Calculations on KLiCdO₂ [C2/m, no. 12] with r2SCAN shifted to the HSE06 gap yield a refractive index n for 589 nm light polarised at 58° to the c axis of 1.86, a refractive index nb at 589 nm of 1.93 and a real part of the refractive index at 589 nm with the electric field 26° off the a axis of 2.00.

With HSE06, we obtain for NaCoRhF6 [P312] a calculated minimum direct energy gap of 4.18 eV.

With r2SCAN shifted to the HSE06 gap, we obtain for LiTlSiF6 [P312] a refractive index perpendicular to the c axis at 589 nm of 1.52 and a refractive index for 589 nm light polarised parallel to the c-axis of 1.51.

Calculations on CsNbO(SO₄)₂ [Pnma, no. 62] with r2SCAN + SOC yield a band gap Eg including spin-orbit coupling (r2SCAN) of 3.39 eV.

Calculations on TaNbGaC [P-3m1] with r2SCAN yield a nearest-neighbour Nb–C distance of 2.18 Å, a nearest-neighbour Ta–C distance of 2.18 Å and a nearest-neighbour Ta–Ga distance of 2.82 Å.

With r2SCAN+rVV10 shifted to the HSE06 gap, we obtain for C₂₆H₁₀N₄S₄ [P1̄, no. 2] a direct-transition absorption onset at α = 10 × 10⁴ cm⁻¹ of 1.33 eV and an ideal solar cell efficiency for a 0.5 μm thick absorber with direct absorption only of 27.6 %.

Calculations on CuCr₂WO₈ [Cmmm, no. 65] with r2SCAN+U yield a calculated band gap in the semiconducting spin channel of 2.64 eV.

Calculations on Nb₅Sb₄ [I4/m, no. 87] with r2SCAN yield an electron occupation of the 4d subshell per niobium atom of 4.4, an occupied Nb 4d band centre relative to EF of -2.10 eV, an electron occupation of the 5s subshell per antimony atom of 1.5, an occupied Sb 5s band centre relative to EF of -9.68 eV, an electron occupation of the 5p subshell per antimony atom of 3.3 and an occupied Sb 5p band centre relative to EF of -3.27 eV.

Calculations on PbCu2MnCl8 [P-1] with r2SCAN+U+rVV10 yield a formation energy per atom of -1.02 eV atom⁻¹.

Calculations on WN [Pm-3m] with r2SCAN yield an ε″ (interband, 0.5 eV) of 0.80, an ε″ (interband, 0.75 eV) of 0.94, an ε″ (interband, 1 eV) of 7.1, an ε″ (interband, 1.25 eV) of 8.5, an ε″ (interband, 1.5 eV) of 12 and an ε″ (interband, 2 eV) of 16.

Calculations on Ru₄Ga₃B₂ [P4/mmm, no. 123] with r2SCAN yield a 400–700 nm absorption cross section per volume of a sphere in water in the small-particle limit of 12 μm²/μm³ and a 700–1350 nm absorption cross section per volume of a sphere in water in the small-particle limit of 5.4 μm²/μm³.

Calculations on LiBi₃O₄I₂ [Amm2, no. 38] with r2SCAN yield a volume per atom of 21.1 A^3/atom.